Computed values

With DFT-r2SCAN, we obtain for potassium hexafluoroiodate(V) (KIF₆) (R3̄) a density of 3.723 g/cm3, a mean distance to the closest neighbouring atom of 2.106 Å and a mean I-site bond distance (CN = 6) of 1.998 Å.
Calculations on In2Ga2P3As (Cmm2) with DFT-r2SCAN yield a density of 4.738 g/cm3, a mean distance to the closest neighbouring atom of 2.441 Å, an a of 8.064 Å, a b of 8.090 Å, a lattice parameter c of 5.769 Å and a mean As-site bond distance (CN = 4) of 2.524 Å.
Calculations on the Zr-W-In compound Zr₂WIn (P4/mmm) with DFT-PBEsol yield a density of 10.04 g/cm3, a mean distance to the closest neighbouring atom of 2.916 Å, an a of 3.444 Å, a lattice parameter c of 6.708 Å and a mean Zr-site bond distance (CN = 9) of 2.969 Å.
With DFT-r2SCAN, we obtain for CsSbTe2 (R-3m) a density of 5.304 g/cm3, a mean distance to the closest neighbouring atom of 3.294 Å, an a of 4.533 Å, a lattice parameter c of 26.90 Å and a mean Cs-site bond distance (CN = 6) of 3.827 Å.
Calculations on CsRbZn2P2 (P-3m1) with DFT-r2SCAN yield a density of 4.180 g/cm3, a mean distance to the closest neighbouring atom of 2.800 Å, an a of 4.088 Å, a lattice parameter c of 11.28 Å and a mean Rb-site bond distance (CN = 12) of 3.600 Å.
With rev-vdW-DF2, we obtain for Sc₂O₂BrI (P4mm) a density of 4.669 g/cm3, a mean distance to the closest neighbouring atom of 2.442 Å, an a of 3.667 Å, a lattice parameter c of 8.692 Å and a mean Sc-site bond distance (CN = 4) of 2.094 Å.
With DFT-r2SCAN, we obtain for scandium orthoniobate (ScNbO₄) (F4̄3m) a density of 1.969 g/cm3, a mean distance to the closest neighbouring atom of 1.863 Å, an a of 8.798 Å and a mean Sc-site bond distance (CN = 4) of 1.968 Å.
With DFT-r2SCAN, we obtain for Zn₃Ge₃P₃Sb₂As (Cm) a density of 4.922 g/cm3, a mean distance to the closest neighbouring atom of 2.382 Å, an a of 6.957 Å, a b of 12.06 Å, a lattice parameter c of 7.032 Å and a ∠(a, c) of the conventional cell of 109.2 °.
With DFT-r2SCAN, we obtain for the Cd-Ir-Au compound Cd₃IrAu₂ (P4/mmm) a density of 14.22 g/cm3, a mean distance to the closest neighbouring atom of 2.851 Å, an a of 3.120 Å, a lattice parameter c of 11.07 Å and a mean Cd-site bond distance (CN = 14) of 3.063 Å.
With DFT-r2SCAN, we obtain for HfZrTaNbGe2 (C2/c) a density of 10.34 g/cm3, a mean distance to the closest neighbouring atom of 2.765 Å, an a of 5.457 Å, a b of 14.86 Å, a lattice parameter c of 5.457 Å and a ∠(a, c) of the conventional cell of 90.92 °.
With DFT-r2SCAN, we obtain for the Ti-In-Al compound Ti₄InAl (P6̄m2) a density of 5.288 g/cm3, a mean distance to the closest neighbouring atom of 2.666 Å, an a of 4.640 Å, a lattice parameter c of 5.614 Å and an average first-shell bond length around the Ti site of 2.949 Å.
Calculations on CsRbLiAlH₆ (P3m1) with DFT-r2SCAN yield a density of 2.768 g/cm3, a mean distance to the closest neighbouring atom of 2.038 Å, an a of 6.039 Å, a lattice parameter c of 4.907 Å, a mean separation ⟨d⟩ between rubidium and its 18 closest neighbors of 3.320 Å and a mean separation ⟨d⟩ between cesium and its 18 closest neighbors of 3.322 Å.
Calculations on Ti2Hf5C7 (R3m) with DFT-HSE06 yield a density of 8.505 g/cm3, a mean distance to the closest neighbouring atom of 2.099 Å, an a of 3.555 Å, a lattice parameter c of 57.38 Å and a mean Hf-site bond distance (CN = 4) of 2.166 Å.
Calculations on the potassium iron iodide KFeI₄ (P4̄) with DFT-PBEsol yield a density of 4.119 g/cm3, a mean distance to the closest neighbouring atom of 2.708 Å, an a of 8.722 Å, a lattice parameter c of 6.387 Å and a mean K-site bond distance (CN = 4) of 3.660 Å.
Calculations on the iron aluminum germanide Fe₂AlGe (P4/mmm) with DFT-PBEsol yield a density of 7.726 g/cm3, a mean distance to the closest neighbouring atom of 2.452 Å, an a of 3.993 Å, a lattice parameter c of 2.849 Å and a mean Al-site bond distance (CN = 8) of 2.452 Å.
Calculations on the Sr-Sc-Ga compound SrScGa₂ (Amm2) with DFT-PBEsol yield a density of 4.691 g/cm3, a mean distance to the closest neighbouring atom of 2.809 Å and a mean Sc-site bond distance (CN = 6) of 2.874 Å.
With DFT-r2SCAN, we obtain for the Ta-Nb-Pt-Zn compound TaNbPt₂Zn₈ (C2/m) a density of 11.14 g/cm3, a mean distance to the closest neighbouring atom of 2.623 Å, an a of 8.367 Å, a b of 8.295 Å, a lattice parameter c of 5.513 Å and a ∠(a, c) of the conventional cell of 112.3 °.
With DFT-r2SCAN, we obtain for IrAuIn2 (Fm-3m) a density of 14.19 g/cm3, a mean distance to the closest neighbouring atom of 2.865 Å, an a of 6.617 Å and a mean Au-site bond distance (CN = 8) of 2.865 Å.
With DFT-r2SCAN, we obtain for Na2MnGeS4 (I-4) a density of 2.659 g/cm3, a mean distance to the closest neighbouring atom of 2.391 Å, an a of 6.400 Å, a lattice parameter c of 9.200 Å and a mean Na-site bond distance (CN = 4) of 2.809 Å.
With DFT-r2SCAN, we obtain for Ga₄PNAs₂ (Pm) a density of 5.210 g/cm3, a mean distance to the closest neighbouring atom of 2.189 Å, an a of 6.165 Å, a b of 3.756 Å, a lattice parameter c of 6.520 Å and a ∠(a, c) of the conventional cell of 90.38 °.
Calculations on the zirconium nitride Zr₄N₃ (Cmmm) with DFT-r2SCAN yield a density of 6.975 g/cm3, a mean distance to the closest neighbouring atom of 2.263 Å, an a of 6.475 Å, a b of 9.164 Å, a lattice parameter c of 3.265 Å and an average first-shell bond length around the Zr site of 2.282 Å.
Calculations on the magnesium bismuth oxide MgBi₂O₄ (C2/m) with DFT-r2SCAN yield a density of 7.994 g/cm3, a mean distance to the closest neighbouring atom of 2.100 Å, an a of 10.31 Å, a b of 3.365 Å, a lattice parameter c of 6.701 Å and a ∠(a, c) of the conventional cell of 115.2 °.
Calculations on Sn₃PbGe₄Si₄ (P1) with DFT-r2SCAN yield a density of 5.180 g/cm3, a mean distance to the closest neighbouring atom of 2.479 Å, an a of 7.212 Å, a b of 7.255 Å, a lattice parameter c of 7.261 Å and a mean separation ⟨d⟩ between tin and its 4 closest neighbors of 2.674 Å.
Calculations on Ba2SSe (R-3m) with DFT-PBEsol yield a density of 4.798 g/cm3, a mean distance to the closest neighbouring atom of 3.202 Å, an a of 4.552 Å, a lattice parameter c of 22.32 Å and a mean Ba-site bond distance (CN = 6) of 3.220 Å.